Computed values

We ran r²SCAN on Cu3PS4 (I-42m) and found that its highest electromechanical coupling k² in the thickness-shear mode is 0.5 %, its maximum effective transverse piezoelectric coefficient e31,f is 0.16 C/m2 and its (e31,f²/ε)_max is 0.3 GPa.
When MoSc3O6 (R-3) (at 300 K) is calculated with r²SCAN+U, the median mean free path Λ of thermal energy carriers is 64 nm, the median speed of heat-carrying phonons is 3.8 km/s and the median relaxation time of heat-carrying phonons is 15 ps.
We ran r²SCAN+U+rVV10 and HSE06 on VCl3 (P-1) and found that its frequency of the strongest IR mode is 277 cm-1, its absolute infrared intensity of the most intense band is 296 km/mol, its total IR intensity is 893 km/mol and its largest ωLO among the polar modes is 403 cm-1.
When Mg2Ba3Sb4 (C2/m) (at 600 K) is calculated with r²SCAN+rVV10, the frequency at 50% cumulative lattice thermal conductivity is 41 cm-1 and the frequency at 90% cumulative lattice thermal conductivity is 81 cm-1.
When RbSmS2 (R-3m) (at 300 K) is calculated with r²SCAN+rVV10, the frequency at 50% cumulative lattice thermal conductivity is 54 cm-1 and the frequency at 90% cumulative lattice thermal conductivity is 107 cm-1.
We ran r²SCAN and r²SCAN+rVV10 on rhombohedral CsGeBr3 and found that its largest ωLO among the polar modes is 210 cm-1.
When positive charge carriers (holes) in Cs3IO5 (Cmcm) is calculated with HSE06 + spin-orbit coupling (remark: The holes are so heavy that they may hop rather than move in bands, which the calculation assumes), the thermoelectric power (TEP) at 600 K with doping of 1e+18 per cubic centimetre is 820 μV K⁻¹, the thermoelectric power (TEP) at 600 K with doping of 1e+19 per cubic centimetre is 622 μV K⁻¹, the thermoelectric power (TEP) at 600 K with doping of 1e+20 per cubic centimetre is 423 μV K⁻¹ and the thermoelectric power (TEP) at 600 K with doping of 1e+21 per cubic centimetre is 220 μV K⁻¹.
We ran r²SCAN + spin-orbit coupling on positive charge carriers (holes) in Al2ScF9 (P-3m1) and found that its peak relaxation-time-normalized power factor at room temperature is 37 ×10¹⁰ W/(m K² s), its peak relaxation-time-normalized power factor at 600 K is 50 ×10¹⁰ W/(m K² s) and its peak relaxation-time-normalized power factor at 900 K is 56 ×10¹⁰ W/(m K² s).
When SnHgTlKTe4 (I222) (at 300 K) is calculated with r²SCAN+rVV10, the cutoff frequency for 50% of the phonon heat transport in 100 nm grains is 25 cm-1 and the cutoff frequency for 90% of the phonon heat transport in 100 nm grains is 68 cm-1.
We ran r²SCAN+rVV10 on ScCl3 (R-3) and found that its calculated smallest direct gap is 4.26 eV.
When TiSc2CaO6 (R3) (at 600 K) is calculated with r²SCAN, the phonon thermal conductivity in the a direction inside one 100 nm grain is 3.2 W/mK, the lattice thermal conductivity κL of an individual 100 nm crystallite along the b axis is 3.2 W/mK and the c-axis κph within one 100 nm crystallite is 2.9 W/mK.
We ran r²SCAN + spin-orbit coupling on electron carriers in OsPS (P2_1/c) (remark: The undoped crystal's own electrons and holes change the coefficient by 10 μV/K or more up to 10¹⁹ per cm³ at 900 K, and the second set's often at heavier doping and lower temperature too. Those values hang on the gap, and on giving electrons and holes the same relaxation time. r2SCAN usually makes a gap too narrow. HSE06 gives these bands a gap of 1.56 eV) and found that its thermoelectric power (TEP) at 900 K with doping of 1e+18 per cubic centimetre is -268 μV K⁻¹, its thermoelectric power (TEP) at 900 K with doping of 1e+19 per cubic centimetre is -522 μV K⁻¹, its thermoelectric power (TEP) at 900 K with doping of 1e+20 per cubic centimetre is -344 μV K⁻¹ and its thermoelectric power (TEP) at 900 K with doping of 1e+21 per cubic centimetre is -169 μV K⁻¹.